Simulation summary

reaction MoH2Cp2* + H* → MoH2(Cp)* + CpH* on Si-terminated tetragonal MoSi2(112)
functional: harmonic transition-state theory on r2SCAN+rVV10//rev-vdW-DF2
remark: the same calculation in rev-vdW-DF2 missed its lab check on barriers; the path may rise further; only an estimate, as no saddle converged; further bonds break past the saddle
log10(k<sub>f</sub>/s⁻¹) at 200 °C, per site at unit coverages: -5.7
log10(k<sub>f</sub>/s⁻¹) at 300 °C, per site at unit coverages: -2.3
log10(k<sub>f</sub>/s⁻¹) at 400 °C, per site at unit coverages: 0.1
log10 of the backward rate constant in site⁻¹ s⁻¹ at 300 °C and unit coverages: -15.6

amorphous InGaZnO4, nearest metal to an H on metal at an O vacancy holding two H (charge +2)
functional: LAK on r2SCAN geometries
remark: such values missed their lab check; a learned potential made the glass; some sites include a lasting rearrangement of the glass
mean absolute ⁶⁷Zn quadrupolar coupling constant C_Q over 5 sites where that atom is Zn: 19.0 MHz
lower end of the range of ⁶⁷Zn C_Q magnitudes across 5 sites occupied by zinc: 13.0 MHz
largest absolute ⁶⁷Zn quadrupole coupling constant C_Q among 5 sites occupied by Zn: 26.1 MHz
⁶⁷Zn C_Q magnitude std. dev. (1σ, 5 Zn sites): 4.8 MHz
mean absolute ⁷¹Ga quadrupolar coupling constant C_Q over 6 sites where that atom is Ga: 15.2 MHz
lowest gallium-71 quadrupolar coupling magnitude C_Q across 6 sites where the atom is gallium: 8.8 MHz